First-principles data

| formula | symmetry | case | theory | result | measured |
|---|---|---|---|---|---|
| BaPb₂ | R-3m | - | DFT (r2SCAN) | mass per unit volume 7.48 g/cm^3; E_compound − E_competing phases 83 meV atom⁻¹; cohesive energy 3.12 eV per atom; DOS at EF 0.11 per eV per atom | - |
| SiB₄O₈ | C2 | - | DFT (r2SCAN) | mass per unit volume 3.14 g/cm^3; E_compound − E_competing phases 55 meV atom⁻¹; cohesive energy 6.61 eV per atom | - |
| HfTe4 | P4/mcc | - | r2SCAN+rVV10 | mass per unit volume 7.31 g/cm^3; E_compound − E_competing phases 20 meV atom⁻¹; cohesive energy 3.92 eV per atom; DOS at EF 0.20 per eV per atom | - |
| AuSe (gold monoselenide) | C2/m | - | r2SCAN+D4 | mass per unit volume 9.55 g/cm^3; E_compound − E_competing phases -70 meV atom⁻¹ | - |
| Li₃P (lithium phosphide) | Fm-3m | - | DFT (r2SCAN) | mass per unit volume 1.64 g/cm^3; E_compound − E_competing phases 39 meV atom⁻¹ | Li3P (Na3As type, P63/mmc): density 1.43 g/cm³ (298 K) |
| Zn2Pt2SnO8 | Pm | - | DFT (r2SCAN) | mass per unit volume 8.70 g/cm^3; E_compound − E_competing phases 28 meV atom⁻¹; cohesive energy 4.31 eV per atom | - |
| Sr2YIrO6 | P21/c | - | DFT (r2SCAN) | mass per unit volume 6.68 g/cm^3; E_compound − E_competing phases -20 meV atom⁻¹; cohesive energy 5.79 eV per atom; DOS at EF 0.32 per eV per atom | - |
| TiTa₂O₆ | P4₂/mnm | NM calculation | DFT (r2SCAN) | mass per unit volume 8.18 g/cm^3; cohesive energy 7.20 eV per atom; DOS at EF 0.587 per eV per atom | - |
| LiPtSe | F-43m | - | r2SCAN+rVV10 | mass per unit volume 9.15 g/cm^3; E_compound − E_competing phases 362 meV atom⁻¹; cohesive energy 3.97 eV per atom; DOS at EF 0.49 per eV per atom | - |
| PdAu₃Be₄ | R3 | - | DFT (r2SCAN) | mass per unit volume 12.13 g/cm^3; E_compound − E_competing phases 24 meV atom⁻¹; cohesive energy 3.92 eV per atom; DOS at EF 0.28 per eV per atom | - |
| Ti₂C (dititanium carbide) | P4₂/mnm | - | DFT (r2SCAN) | mass per unit volume 4.54 g/cm^3; E_compound − E_competing phases 20 meV atom⁻¹; cohesive energy 6.39 eV per atom; DOS at EF 0.62 per eV per atom | - |
| Ni₇O₈ | Cmmm | - | r2SCAN+U | mass per unit volume 6.28 g/cm^3; E_compound − E_competing phases 23 meV atom⁻¹ | - |